{"formula": "Al(CH3CH(CH2)CH3)(Cp)* → Al(Cp)* + CH3CH(CH2)CH3* at the Al-terminated NiAl(100) surface", "xc": "r2SCAN+rVV10//rev-vdW-DF2", "remark": "this method puts whole depositions too far uphill; an adsorbate's ring lies on the surface, and has nearly left its metal", "surface reaction energy ΔE, each adsorbate in its own cell [eV]": -0.39}
{"formula": "the reaction Co(CO)2(NO)* → Co(CO)2* + NO* on Co(0001)", "xc": "optB88-vdW//rev-vdW-DF2", "remark": "this method puts whole depositions too far uphill; a ligand is bound by another atom than usual", "surface reaction energy ΔE, each adsorbate in its own cell [eV]": -0.17}
{"formula": "otherwise clean Si0.5Ge0.5(001)-(2×1) coherently strained to Si (−2.0% strain)", "case": "reaction SnH3* → SnH2* + H* (decomposition of an adsorbed fragment; the group's H moves to a surface Si atom that is three or more bonds from its site, and its Sn atom bonds to a surface Si atom that is two bonds from its site) at the two atoms of one dimer (Si-SnH3 and Si-H), 2.36 nm² supercell", "xc": "HSE06-D3(BJ)//r2SCAN+rVV10", "remark": "not checked against measurements; a state with two lone dangling bonds may have a lower, spin-polarized form; one random arrangement of the alloy", "reaction energy (negative = exothermic) [eV]": -0.99}
{"formula": "reaction RhCp(CO)2* + O* → Rh(CO)2* + cyclo[CH(O)CHCHCHCH]* on Rh(211)", "xc": "r2SCAN+rVV10//rev-vdW-DF2", "remark": "this method puts whole depositions too far uphill; a bond is so stretched that an adsorbate may be little more than its pieces; the slab's lower magnetic state isn't used", "surface reaction energy ΔE, each adsorbate in its own cell [eV]": 0.74}
{"formula": "SiClOCH(CH3)2* → SiOCH(CH3)2* + Cl* on Si/Ti-terminated Ti5Si3(0001)", "xc": "RPBE//rev-vdW-DF2", "remark": "not checked against measurements; the program warned about an electronic state", "surface reaction energy ΔE, each adsorbate in its own cell [eV]": -0.68}
{"formula": "the reaction HCl* → Cl* + H* on Si-terminated NbSi2(10-12) precovered with 3.9 SiCl per nm²", "case": "1.53 nm² cell", "xc": "r2SCAN+rVV10//rev-vdW-DF2", "remark": "not checked against measurements", "surface reaction energy ΔE, each adsorbate in its own cell [eV]": -0.98}
{"formula": "reaction Ti(CH3CH(CH3)O)2* → Ti(CH3CH(CH3)O)* + CH3CH(CH3)O* on Si/Ti-terminated C54-TiSi2(131) (axes a < b < c)", "xc": "optB88-vdW//rev-vdW-DF2", "remark": "this method puts whole depositions too far uphill", "surface reaction energy ΔE, each adsorbate in its own cell [eV]": 1.00}
{"formula": "H2O* + Cl* → HCl* + OH* over Mo(321) at an Cl precoverage of 7.2 per nm²", "case": "supercell area of 1.11 nm²", "xc": "rev-vdW-DF2", "remark": "not checked against measurements", "surface reaction energy ΔE, each adsorbate in its own cell [eV]": 0.74}
{"formula": "otherwise adsorbate-free Si(001)-(2×1)", "case": "reaction SiHCl2* → SiHCl* + Cl* (decomposition of an adsorbed fragment; the group's Cl moves to a surface Si atom that is bonded to its site, and its Si atom bonds to a surface Si atom that is bonded to its site) at neighbouring atoms of two dimers in one row (Si-SiHCl2 and Si-H), 2.36 nm² supercell", "xc": "RPBE//r2SCAN+rVV10", "remark": "not checked against measurements; the reference surface isn't in its lowest form; the reference surface relaxed to a lower form", "reaction energy (negative = exothermic) [eV]": 0.22, "reaction energy for forming the product at the most favourable site found [eV]": -0.78}
{"formula": "the reaction Co(tmeda)Cl2* + SiH3* → Co(tmeda)Cl* + SiH3Cl* on Co/Si-terminated CoSi2(110)", "case": "tmeda: tetramethylethylenediamine", "xc": "RPBE//rev-vdW-DF2", "remark": "this method puts whole depositions too far uphill", "surface reaction energy ΔE, each adsorbate in its own cell [eV]": -0.09}
{"formula": "Cl-terminated m-HfO2(-111) (9.2 Cl nm⁻²)", "case": "ligand transfer Cl* + Hdmae → dmae* + HCl (dmae = 2-dimethylaminoethoxide), which hands dmae to a top Hf atom (originally bonded to 4 O and 3 Cl), 1.31 nm² supercell", "xc": "rev-vdW-DF2//r2SCAN+rVV10", "remark": "not checked against measurements; a far lower form of the product probably exists; includes the strain of a crowded layer", "overall reaction energy, separated reactants to separated products [eV]": -0.55, "energy of reaction from the isolated reactants to the adsorbed products, without desorption [eV]": -0.84, "desorption energy (E_des) of the gas-phase product [eV]": 0.28}
{"formula": "reaction Hf(cyclo[CCHCHCHCH])(N(CH3)2)3* → Hf(N(CH3)2)3* + cyclo[CCHCHCHCH]* on Hf/N-terminated HfN(100)", "xc": "RPBE//rev-vdW-DF2", "remark": "this method puts whole depositions too far uphill; an adsorbate's ring lies on the surface, and has nearly left its metal", "surface reaction energy ΔE, each adsorbate in its own cell [eV]": 0.53}
{"formula": "clean β-Ga2O3(010) surface", "case": "etch step *OH + *OH → *O + H2O(g) (H2O forming from OH and a neighbouring OH; once the site has reacted with 2 HF), cell area 1.37 nm²", "xc": "HSE06-D3(BJ)//r2SCAN+rVV10", "remark": "not checked against measurements; the initial surface may have a lower form; the product is barely a minimum; the surface is metastable, as it has a lower form", "ΔEr with products still adsorbed [eV]": 1.78}
{"formula": "step Si(CH3)(CHCH2)* → SiCHCH2* + CH3* on the (001) surface of η2-CuAl (b < c < a) with Al/Cu termination", "xc": "rev-vdW-DF2", "remark": "not checked against measurements", "surface reaction energy ΔE, each adsorbate in its own cell [eV]": 0.28}
{"formula": "N2H4(ads) → NH2NH(ads) + H(ads) on Ir(111) at a F precoverage of 7.8 nm⁻²", "case": "supercell area of 1.03 nm²", "xc": "rev-vdW-DF2", "remark": "not checked against measurements", "surface reaction energy ΔE, each adsorbate in its own cell [eV]": 0.67}
{"formula": "CH2NH2* → CHNH2* + H* on Al/Ru-terminated RuAl(110)", "xc": "RPBE//rev-vdW-DF2", "remark": "not checked against measurements", "surface reaction energy ΔE, each adsorbate in its own cell [eV]": -0.17}
{"formula": "reaction cyclo[C(CH3)(NCH3)N(CH3)Si]* → SiC(CH3)(NCH3)2* on Ni/Si-terminated NiSi(010) (axes b < a < c)", "xc": "r2SCAN+rVV10//rev-vdW-DF2", "remark": "not checked against measurements; a bond is so stretched that an adsorbate may be little more than its pieces; the surface itself rearranges; a pose that displaces a surface atom is lower", "surface reaction energy ΔE, each adsorbate in its own cell [eV]": -0.11}
{"formula": "reaction MoH(Cp)* → MoH* + (Cp)* on Si-terminated Mo5Si3(110)", "xc": "optB88-vdW//rev-vdW-DF2", "remark": "this method puts whole depositions too far uphill", "surface reaction energy ΔE, each adsorbate in its own cell [eV]": 2.42}
{"formula": "reaction Ni(EtCp)* → Ni* + (EtCp)* on Al-terminated Ni2Al3(10-11)", "xc": "RPBE//rev-vdW-DF2", "remark": "this method puts whole depositions too far uphill", "surface reaction energy ΔE, each adsorbate in its own cell [eV]": 0.89}
{"formula": "otherwise clean Ge(001)-2×1", "case": "reaction CH3* + H* → CH4(g) (recombinative desorption) at the two atoms of one dimer (Ge-CH3 and Sn-H), 2.56 nm² cell", "xc": "HSE06-D3(BJ)//r2SCAN+rVV10", "remark": "not checked against measurements; the surface rearranged as it relaxed", "energy of reaction to the separated products [eV]": 0.49, "energy of reaction to the adsorbed products (desorption not included) [eV]": 0.26, "E_des of the gaseous product [eV]": 0.23}
{"formula": "otherwise H-covered InN(0001)", "case": "reaction GaCl3(g) + NH2* → NH(GaCl2)* + HCl(g) (exchange with a surface group; the two bonds swap partners) at a surface In atom, H on three top atoms in four, a neighbouring In bears H, 1.30 nm² cell", "xc": "r2SCAN+rVV10", "remark": "not checked against measurements; other bonds change too; the surface rearranged as it relaxed", "reaction energy ΔE, separated reactants → separated products [eV]": -0.23, "energy of reaction from isolated reactants to adsorbed products, before any product desorbs [eV]": -0.47, "E_des of the gaseous product [eV]": 0.24}
{"formula": "Si0.5Ge0.5 (001) 2x1, clean, fully strained to Si, in-plane strain −2.0%", "case": "reaction S (adatom) + Si (top layer) → S (top layer) + Si (adatom) (an adatom's exchange into the top layer), 2.36 nm² supercell", "xc": "RPBE//r2SCAN+rVV10", "remark": "not checked against measurements; one random arrangement of the alloy", "reaction energy (negative = exothermic) [eV]": 0.43}
{"formula": "Zr2Al2O7 in non-crystalline form", "case": "reaction Al-O + HCl → Al-Cl + H-O of one molecule with one Al-O bond, attack on Al in one AlO4 unit, breaking a representative 1.83 Å bond to O with 3 Al and 1 Zr neighbors at 92°, 101° and 110° to that bond", "xc": "r2SCAN on r2SCAN+rVV10 geometries", "remark": "the same calculation in r2SCAN+rVV10 missed its lab check on reaction energies; a learned potential made the glass; other bonds change too; the search is unsure in glasses with a metal; the molecule falls apart with no barrier; the attacked bond doesn't fully break; includes a lasting rearrangement of the glass", "E(product) − E(empty glass) − E(free molecule) [eV]": 2.25}
{"formula": "otherwise H-covered Ge(001)-2×1", "case": "reaction C3H7* → H* + C3H6(g) (β-hydride elimination; the group's β H atom goes to the Ge atom that bore the alkyl) at the two atoms of one dimer (Ge-C3H7 and Ge-H), 2.56 nm² cell", "xc": "RPBE//r2SCAN+rVV10", "remark": "not checked against measurements", "energy of reaction to the separated products [eV]": 0.83, "energy of reaction to the adsorbed products (desorption not included) [eV]": 1.11, "E_des of the gaseous product [eV]": -0.28}
{"formula": "reaction Mo((CH3)3CNH)((CH3)3CN)N* + H* → Mo((CH3)3CN)N* + (CH3)3CNH2* on Mo/N-terminated β-Mo2N(001)", "xc": "r2SCAN+rVV10//rev-vdW-DF2", "remark": "this method puts whole depositions too far uphill; the program warned about an electronic state", "surface reaction energy ΔE, each adsorbate in its own cell [eV]": 0.85}
{"formula": "α-cristobalite SiO2(101) with single silanols (one OH per surface Si) at 4.9 per nm²", "case": "reaction O-H* + Co(MeCp)2 → O-Co(MeCp)* + MeCpH (first ligand exchange), 1.63 nm² supercell", "xc": "HSE06-D3(BJ)//r2SCAN+rVV10", "remark": "not checked against measurements; its electronic state is in doubt", "reaction energy ΔE, separated reactants → separated products [eV]": 0.31, "E(separated products, best site found) − E(separated reactants) [eV]": -0.01, "E_des of the gaseous product [eV]": -0.14}
{"formula": "elementary step H2(ads) + Cl(ads) → HCl(ads) + H(ads) on Al/Rh-terminated RhAl(110) at a precoverage of 6.9 Cl nm⁻²", "case": "supercell area of 1.01 nm²", "xc": "r2SCAN+rVV10//rev-vdW-DF2", "remark": "not checked against measurements; an adsorbed state may be short-lived", "surface reaction energy ΔE, each adsorbate in its own cell [eV]": 0.32}
{"formula": "reaction SiH3CH3* → SiH2CH3* + H* on Si-terminated PtSi(011) (axes b < a < c) precovered with 6.3 Cl per nm²", "case": "supercell area of 1.58 nm²", "xc": "RPBE//rev-vdW-DF2", "remark": "not checked against measurements; the surface itself rearranges", "surface reaction energy ΔE, each adsorbate in its own cell [eV]": 0.74}
{"formula": "TiO2 in non-crystalline form", "case": "reaction Ti-O + HBr → Ti-Br + H-O of one molecule with one Ti-O bond, local geometry of one site picked for low-energy transition and final states: 2.08 Å bond from the attacked Ti (5 O ligands) to the leaving O (bound to 2 Ti, 143° apart)", "xc": "r2SCAN+rVV10", "remark": "this method missed its lab check on reaction energies; a learned potential made the glass; other bonds change too; the search is unsure in glasses with a metal; the molecule falls apart with no barrier; the attacked bond doesn't fully break", "E(product) − E(empty glass) − E(free molecule) [eV]": -0.52}
{"formula": "borophosphosilicate glass with three B and two P to 14 Si (modelled as Si28B6P4O75)", "case": "reaction Si-O + HBr → Si-Br + H-O of one molecule with one Si-O bond, at one 1.62 Å bond picked for a low transition state, with the attacked Si bonded to 4 O, and the leaving O to 1 B and 1 Si at an angle of 123° to the bond", "xc": "r2SCAN+rVV10", "remark": "this method missed its lab check on reaction energies; the glass is a bond-switching model; other bonds change too", "E(product) − E(empty glass) − E(free molecule) [eV]": 0.54}
{"formula": "bare ZrN(100)", "case": "etch step XeF2(g) → 2 F (each on 1 Zr) + Xe (near the surface, with no covalent bond to it) (XeF2 breaking its Xe-F bond), 1.36 nm² cell", "xc": "r2SCAN+rVV10", "remark": "not checked against measurements; its electronic state is in doubt", "E(product) − E(separated reactants) [eV]": -9.50}
{"formula": "CH3CH2I(ads) → CH2CH2I(ads) + H(ads) on Ru(0001) at an O precoverage of 9.8 nm⁻²", "case": "supercell area of 1.02 nm²", "xc": "rev-vdW-DF2", "remark": "not checked against measurements", "surface reaction energy ΔE, each adsorbate in its own cell [eV]": 0.68}